DFT-r2SCAN predicts that Ta₂InBiY₂O₁₂ [P2/c, #13] has a ΔE vs. competing phases of 22 meV per atom.
DFT-r2SCAN gives Sn₃AlHf₅ [P6₃/mcm, #193] a ΔE vs. competing phases of -13 meV per atom and an electronic DOS g(EF) of 0.55 per eV per atom.